Compound; Symmetry; Theory; Remark; Result; measured
Nb2AuAl; I4/mmm; PET-MAD-S 1.6 (machine-learned potential); -; "stiffness matrix element C11 190.4 GPa; stiffness matrix element C12 200.2 GPa; stiffness matrix element C13 126.4 GPa; stiffness matrix element C33 275.1 GPa; stiffness matrix element C44 104.0 GPa"; -
rhombohedral HfTaCSi; R3m; SevenNet-l3i5 (machine-learned potential); -; "Hill-averaged shear modulus GH 78.49 GPa; Hill-averaged Young's modulus 204.4 GPa; stiffness matrix element C11 265.0 GPa; stiffness matrix element C12 96.64 GPa; stiffness matrix element C13 140.8 GPa; stiffness matrix element C33 270.1 GPa"; -
Ba6SbP5; P31m; B3PW91; -; theoretical bandgap 1.6 eV; -
cubic AgBC4N4 (silver tetracyanoborate); P-43m; TASK; -; effective mass of electrons 2.84 m₀; -
orthorhombic Au (gold); Cmcm; DFT (PBEsol); -; bulk modulus K 172 GPa; Au (Fm-3m): bulk modulus 165 GPa (typical value)
tetragonal CaLaFe4Si4; P4/mmm; r2SCAN meta-GGA; -; "DOS near EF (about ±0.2 eV) 0.722 states/eV per atom; Hill-averaged shear modulus GH 74.48 GPa; Hill-averaged Young's modulus 181.9 GPa; stiffness matrix element C11 245.7 GPa; stiffness matrix element C12 67.43 GPa; stiffness matrix element C13 65.35 GPa"; -
Fe2As2O7; P21/c; MACE-MPA-0 (machine-learned potential); doubtful: it relaxed to a cell whose proportions differ from the given one's by over 8%; volume 13 Å3/atom; -
CeSn; P63/mmc; HSE06 hybrid DFT; -; theoretical bandgap 0.0 eV; -